Calculated properties

At the DD-PBE0 on HSE06 geometries level, the complex formed by a gold substitutional and an aluminum substitutional in silicon (Si) (charge +1, spin 1/2, about Cs symmetry, nucleus: Au with 3 Si at 2.42 to 2.45 Å and 1 Al at 2.56 Å, part of the defect, 2.42 Å from the atom with the most spin) shows an atomic spin population (Voronoi partitioning) of 0.132 electrons. At the r2SCAN level, a Zn atom (neighbours O at 1.85, 1.93, 2.00 and 2.11 Å; nearest metal Ga at 2.74 Å; 2.32 Å from the defect) at interstitial H (charge +1; as a hydroxyl; nearest metals Zn at 2.3 Å, In at 2.5 Å, In at 2.6 Å, Ga at 2.8 Å and Zn at 3.0 Å) in amorphous InGaZnO4 (remark: not checked against measurements; a learned potential made the glass; without the cell's charged background, about 0.2 eV higher per unit of positive charge; with the core hole its sign may differ) shows a Zn 1s XPS binding energy shift (initial-state approximation) referenced to the mean of all Zn sites in the defect-free film of 0.19 eV and a ΔE_B(Zn 1s, initial state) with respect to the same site in the defect-free cell of 0.47 eV. According to r²SCAN+rVV10//rev-vdW-DF2, the loss of one H atom from adsorbed CNHC to the Ni(111) surface, leaving CNC* and H* (remark: the same calculation in rev-vdW-DF2 missed its lab check) has a forward activation barrier from the adsorbed reactant of 1.34 eV. At the r²SCAN+rVV10 level, a substrate-free Hf₀.₅Zr₀.₅O₂ film 4 cation layers thick, cut parallel to the (001) plane of the tetragonal P42/nmc crystal (orientation given in the axes of a 3.6 × 3.6 × 5.2 Å cell, Hf planes alternating with Zr planes, both faces clean) (remark: not checked against measurements; it may have no barrier to the lower form; only metastable) shows an average bond length of 2-fold coordinated surface O of 2.02 Å, an average Bader charge of 2-fold coordinated surface O of -1.27 e, an average bond length of 4-fold coordinated surface O of 2.25 Å and an average Bader charge of 4-fold coordinated surface O of -1.33 e. According to LAK on r²SCAN geometries, an In atom (bonded to 5 O; 3.57 Å from the defect) at an O vacancy (charge 0; the missing O was bonded to 1 In, 2 Ga and 1 Zn; nearest metals Ga at 1.5 Å, In at 1.9 Å, Zn at 2.0 Å, Ga at 2.4 Å and In at 3.2 Å) in amorphous InGaZnO_x (In/Ga/Zn molar ratio 2/1/3) (remark: such values missed their lab check, which had only other elements; a learned potential made the glass) has a ¹¹⁵In quadrupolar coupling constant C_Q of 190 MHz. At the PBEsol ΔSCF on r²SCAN+rVV10 geometries level, a Sn atom (bonded to 4 F, and to 2 O of the surface) of intact adsorbed SnF4 on α-cristobalite SiO₂(101) slab with single (Q3) silanols at a coverage of 4.9 nm⁻² (at a coverage of 0.61/nm²) (remark: not checked against measurements) shows a XPS chemical shift of Sn 3d5/2 vs. Sn bonded to 4 F in SnF₄(g) of -2.24 eV. According to HSE06, Cu on Ga's site in free-standing monolayer GaS (remark: such sites, shapes and spins missed their lab check) has a net spin magnetic moment (q = -2) of 0.0 Bohr magnetons, a separation between the Cu atom and its closest neighbour, S, for q = -2 of 2.35 Å and a net atomic charge of Cu from Bader analysis, charge state -2 of 0.28 e. At the r²SCAN+rVV10 level, clean beta-phase Si₃N₄(0001) substrate after SiCl₄ adsorption (molecularly adsorbed at 0.67 per nm²) (remark: the surface is metastable, as it has a lower form; at best metastable, as a reacted form is lower in r2SCAN+rVV10) shows a slab deformation energy of 1.16 eV, a distortion energy of the adsorbate, E_dist,ads of 3.30 eV, an interaction term of the adsorption energy, with adsorbate and surface in their deformed geometries of -7.36 eV, a ΔE_c,nl on adsorption (nonlocal dispersion term) of -0.52 eV, a change in zero-point energy upon adsorption of 0.04 eV and a highest normal-mode wavenumber of the adsorbate in the harmonic approximation of 587 cm^-1. According to ωB97M-V/SMD//B3LYP-D4, the intermediate in the aqueous oxidation of the Si-Si bond of SiHF-Si on an edge of a ten-atom cage cut from silicon and capped with H, as on a (100) face (a cluster model of silicon) by H2O2 (3 further explicit waters, etchant at 1 mol/L, multistep oxidation; at this point: adduct) has a WBI of the Si–Si bond to the leaving group of 0.91, an intrinsic atomic orbital (IAO) charge on the Si center of 0.81 e, an IAO partial charge of the leaving silicon atom of -0.01 e and a Si-O Wiberg bond order (new bond) of 0.40. According to optB88-vdW on rev-vdW-DF2 geometries, an ordered monolayer of the alkyne C6H10 (R-C≡CH → RCC* + ½ H2, R = butyl) on clean ruthenium (0001) surface (packing density 5.29 molecules/nm², 1 per supercell) (remark: not checked against measurements) has a ΔE_rxn per molecule (vs uncoated surface + gas, negative if favourable) of -2.63 eV. According to r²SCAN+rVV10, one Kr atom in organosilicate glass (SiCOH) with 25% of the bridging O atoms replaced by CH₂ (Si₃₂C₁₆O₄₈H₃₂ supercell) (most stable location in one simulation box, center-to-nearest-atom distance in undisturbed glass: 2.74 Å, shortest contact: Kr···H 2.86 Å) (remark: not checked against measurements; the glass is a bond-switching model) has an E(host + dissolved gas) − E(host) − E(free gas) of -0.25 eV and a ZPE correction to E_sol of 0.01 eV. At the rev-vdW-DF2 level, the reaction H2* + O* → OH* + H* on Mo(110) precovered with 10.7 O per nm² (1.12 nm² cell) (remark: the layer has a lower arrangement that the search missed; the layer rearranges into a higher form than its reference, and a lower one may exist) shows a H–H distance at the transition state (breaking bond) of 1.07 Å, a hydrogen-oxygen distance in the activated complex (bond being formed) of 1.27 Å, a TS imaginary mode frequency with a frozen slab (absolute value) of 1316 cm^-1, a Bader charge on the adsorbate in the transition state (net) of -0.95 e and a zero-point vibrational energy correction to the forward reaction barrier of -0.05 eV. According to ωB97M-V//ωB97X-D3(BJ), the gas-phase dissociation GaMe(SiMe3) → Ga(SiMe3) + CH3 (remark: not checked against measurements) has a bond dissociation energy at 0 K of 1.80 eV. At the vdW-DF2 level, PH3 adsorbed on TiN(111), with a full layer of O in the places of the next N (coverage 1.08 per nm², intact) (remark: not checked against measurements; an idealized termination) shows an electronic adsorption energy ΔE_ads, exothermic negative of -0.20 eV. At the PBEsol level, gallium replacing iridium at the pure edge (1/2)⟨110⟩ dislocation in iridium (Ir) [#225] (slip vector 1/2⟨110⟩ on (111), line sense along ⟨112⟩, one defect per 9.4 Å of dislocation length) shows a nearest-neighbor distance of Ga at the dislocation core of 2.55 Å, a Löwdin Q(Ga), core site of -0.76 e, a separation between the most favourable binding site and the centre of the dislocation core of 3.4 Å and a percentage excess in Voronoi volume at its preferred site in the pristine core of 8.3 %. According to PW6B95-D3(BJ)//ωB97X-D3(BJ), the gas-phase reaction H2O + cyclo[OSiH2OSiH2] → HOSiH2OSiH2OH (second reactant: a molecular model of a siloxane ring of two Si; surface modeled: silica) (remark: not checked against measurements) has a H(TS) − H(separated reactants) at 298 K on the singlet (S = 0) surface of 43.7 kJ mol⁻¹. At the transition-state theory on RPBE//r²SCAN+rVV10 level, the reaction Ge-H* + TiCl4 → Ge-TiCl3* + HCl (ligand exchange on a hydrogen-ended surface) on germanium (100)-(2×1) surface, dimer dangling bonds each saturated by one H (1.28 nm² supercell) (remark: not checked against measurements) shows a log10 of the number of barrier crossings per second per free site from the gas at 1 Torr, 100 °C of -24.3, a log10 of the number of barrier crossings per second per free site from the gas at 1 Torr, 200 °C of -18.8, a log10 of the number of barrier crossings per second per free site from the gas at 1 Torr, 300 °C of -15.2 and a log10 of the number of barrier crossings per second per free site from the gas at 1 Torr, 400 °C of -12.6. At the CCSD(T)//ωB97X-D3(BJ) level, the gas-phase dissociative ionization e⁻ + ZrCl(OMe)2 → ZrCl(OMe) + OCH3⁺ (rearranged) + 2 e⁻ (remark: not checked against measurements; a ground state's spin is unsure) shows a thermochemical onset at 0 K of 12.50 eV. According to harmonic transition-state theory on RPBE//rev-vdW-DF2, the decomposition of SiF₂I* into SiFI* and F* over Si/Ti-terminated TiSi₂(131) in the C54 phase (lattice constants ordered a < b < c) has a 200 °C forward rate constant, log10(k/s⁻¹) of 7.1, a 300 °C forward rate constant, log10(k/s⁻¹) of 8.0, a 400 °C forward rate constant, log10(k/s⁻¹) of 8.7 and a log10 of the backward rate constant in site⁻¹ s⁻¹ at 300 °C and unit coverages of 2.3. According to HSE06 on r²SCAN geometries, the metal atom (of those within 4 Å) whose 1s level changes most at an O vacancy (charge +2) in amorphous In-Ga-Zn oxide (In:Ga:Zn = 3:1:1) (remark: such values missed their lab check; a learned potential made the glass; some sites include a lasting rearrangement of the glass) has a zinc-67 quadrupolar coupling magnitude C_Q averaged across 5 sites where the atom is zinc of 42.2 MHz, a minimum absolute nuclear quadrupole coupling constant C_Q of zinc-67 among 5 sites where that atom is zinc of 23.0 MHz, a ⁶⁷Zn NMR quadrupolar coupling magnitude abs(C_Q), highest of 5 Zn sites of 51.5 MHz and a 1σ width of the distribution of zinc-67 quadrupolar coupling (C_Q) magnitudes over 5 Zn sites of 11.4 MHz. According to r²SCAN with semicore states, an O atom (bonded to 1 Ga and 3 Zn at 1.97 to 2.03 Å) in amorphous InGaZnO_x (In/Ga/Zn molar ratio 3/1/2) (defect-free quenched configuration #3) (remark: such values missed their lab check; a learned potential made the glass) has a C_Q (e²qQ/h) of ¹⁷O of -2.59 MHz. At the r2SCAN level, oxygen hopping between interstitial positions in aluminum arsenide (AlAs) (path: the lowest for long-range travel, charge 0) (remark: a rival form or path lies close; not checked against measurements) shows a lowest principal value of the elastic dipole difference, saddle point minus orientation-averaged ground state (positive = expansive) of -6.7 eV, a middle principal value of the elastic dipole difference between the transition state and the orientational average of the ground state, positive for expansion of -2.2 eV and a maximum eigenvalue of the elastic dipole difference P_saddle − ⟨P_gs⟩, with ⟨ ⟩ the average over orientations (positive = expansive) of -0.7 eV. At the ωB97M-V/C-PCM//B3LYP-D4 level, Si–Si bond scission in SiH(SiH₃)₂-SiH₃ (Si cluster model) by aqueous F⁻ in the presence of NH₄⁺ (microsolvated by 3 additional H2O, c(preassociated etchant) = 1 mol/L, associative path) (remark: this method missed its lab check; the change with temperature is unreliable) shows a common logarithm of the transition-state theory (TST) rate per bond per second with 1 molar pre-associated etchant at 80 °C of -6.1. According to ωB97M-V//ωB97X-D3(BJ), the gas-phase dissociation Co(CO)(NO)(SMe2)⁻ → Co(CO)(NO)⁻ + Me2S (remark: not checked against measurements; spin-contaminated) has a fragmentation energy at 0 K of 0.20 eV. At the rev-vdW-DF2 level, an adlayer of EtCp on Al-terminated RuAl(100) (supercell area of 1.61 nm²) shows a work function at a coverage of 2.5 per nm² of 3.54 eV, a mean Bader charge per adsorbate at 2.5 per nm² of -0.79 e, a work function at a coverage of 3.1 per nm² of 3.73 eV, a mean Bader charge per adsorbate at 3.1 per nm² of -0.78 e, a work function at a coverage of 4.3 per nm² of 4.06 eV and a mean Bader charge per adsorbate at 4.3 per nm² of -0.76 e. At the r²SCAN with HSE06 band edges level, Pt on C's site in 4H-SiC [P63mc] (on the 2a site with 4 Si neighbours at a mean 1.89 Å) shows a ZPL (h⁺ capture at q = +1) of 2.09 eV, a lattice relaxation energy for hole capture by the +1 charge state of 0.55 eV, a mean phonon energy ħω for hole capture at q = +1 of 52 meV, a crossing-point barrier for nonradiative multiphonon hole capture by the center in charge state +1 of 1.07 eV and a free-to-bound emission linewidth at 300 K (hole capture in charge state +1) of 0.46 eV. According to r2SCAN, a Ga atom (bonded to 5 O; 2.31 Å from the defect) at interstitial H (charge +1; as a hydroxyl; nearest metals Ga at 2.3 Å, Ga at 2.4 Å, Ga at 2.4 Å, Ga at 2.8 Å and Ga at 3.0 Å) in amorphous Ga₂O₃ (remark: such values missed their lab check; a learned potential made the glass) has a nuclear quadrupole coupling constant C_Q of ⁷¹Ga of 15.5 MHz and a η (EFG) of 0.71. At the ωB97M-V/SMD//B3LYP-D4 level, the intermediate in the aqueous cleavage of the Si-Si bond of Si(SiH3)3-SiH3 (a cluster model of silicon) by F⁻ (3 further explicit waters, etchant at 1 mol/L, direct path with no adduct; at this point: with the bond broken and a new group on the center) shows a WBI of the Si–Si bond to the leaving group of 0.06, an intrinsic atomic orbital (IAO) charge on the Si center of 0.47 e, an IAO partial charge of the leaving silicon atom of -0.22 e and a Si-F Wiberg bond order (new bond) of 0.51. According to a collision-limit estimate on ωB97M-V//PBE0-D3(BJ), the gas-phase reaction BMe2(NEt2) → BMe(NEt2) + Me (remark: not checked against measurements) has an upper limit of log10 k∞ (k∞ in s⁻¹) at 200 °C of -29.2, an upper limit of log10 k∞ (k∞ in s⁻¹) at 300 °C of -20.8 and an upper limit of log10 k∞ (k∞ in s⁻¹) at 400 °C of -14.9. At the rev-vdW-DF2 level, the band of the O-C stretch of CH3 bonded to O (mixed with the rock of CH3 bonded to O; the higher in wavenumber of 2 such; one mode per cell) at the reacting site after the step O-H* + Hf(OMe)4 → O-Hf(OMe)3* + MeOH on hydroxylated monoclinic HfO2(-111), with 2.3 terminal OH and 2.3 bridging OH per nm² (1.3 nm² cell) (remark: the product may have lower forms) shows a ⟨d⟩ of the stretching bonds of 1.400 Å. At the DD-PBE0 level, chlorine incorporated in place of oxygen in an amorphous In-Zn-O network (In-to-Zn ratio of 1 to 5) (at the oxygen position bound to zinc at 1.96, 1.98 and 2.00 Å and to indium at 2.23 Å before defect formation) (remark: a learned potential made the glass; not checked against measurements; one site in one model) shows a ΔE_rxn of O vacancy filling (½Cl₂ reference, charge 0 → +1, E_F = E_C, negative when favored) of -1.81 eV and a ΔE_rxn of O vacancy filling (½Cl₂ reference, charge +2 → +1, E_F = E_C, negative when favored) of -2.63 eV. According to one-shot HSE06 on r²SCAN+rVV10 orbitals and geometries, a free-standing (010) slab of antipolar orthorhombic (Pbca) ZrO₂ with 6 cation layers (indexed using lattice parameters 10.1, 5.3 and 5.1 Å, applied biaxial strain of +3%, nothing adsorbed) (remark: this method missed its lab check; it may have no barrier to the lower form; only metastable; the k-mesh can miss a band edge) has a bulk-referenced ionization potential (average of the two surfaces) of 8.88 eV.